compound & symmetry & system & method & remark & γ$_{surf}$ [J m-2] \\
\hline
Rh$_2$ErSi$_2$(001) surface & I4/mmm & - & r2SCAN meta-GGA & - & 1.72 \\
La$_2$B$_3$C$_2$(110) surface & Cmmm & - & r2SCAN meta-GGA & - & 1.21 \\
manganese distannide(211) surface & I4/mcm & - & r2SCAN meta-GGA & - & 0.75 \\
1T-TiSe2 & P-3m1 & (0001) surface & r2SCAN meta-GGA & - & 0.05 \\
PtGeSe(010) surface & Pca2$_1$ & - & r2SCAN+rVV10 & - & 0.90 \\
CdAg$_2$SiTe$_3$S(11$\bar{2}$) surface & Cm & - & r2SCAN meta-GGA & - & 0.30 \\
Be$_2$Hf(10$\bar{1}$1) surface & P6/mmm & - & r2SCAN meta-GGA & - & 2.10 \\
AgCu$_2$AsTe$_4$(114) slab & No. 82 & - & r2SCAN meta-GGA & perhaps lowered by a distortion & 0.27 \\
VAgS$_2$(10$\bar{1}$1) surface & P6$_3$/mmc & - & r2SCAN meta-GGA & - & 0.94 \\
Sn$_3$Ti$_5$(10$\bar{1}$1) surface & P6$_3$/mcm & - & r2SCAN meta-GGA & perhaps lowered by a distortion & 1.67 \\
Rb2S2 & P-62m & (0001) surface & r2SCAN+rVV10 & may be polar & 0.38 \\
InZn$_2$NaTe$_4$(103) surface & I$\bar{4}$ & - & r2SCAN meta-GGA & - & 0.31 \\
GaIn$_2$Na(011) surface & Pnma & - & r2SCAN+rVV10 & - & 0.58 \\
Sc2Nb3Ge3 & Amm2 & (011) surface & r2SCAN meta-GGA & - & 1.92 \\
AlAg$_3$(10$\bar{1}$0) surface & R3 & - & r2SCAN meta-GGA & - & 1.16 \\
Al$_4$Mn$_3$(001) surface & I4/mmm & - & r2SCAN meta-GGA & - & 1.31 \\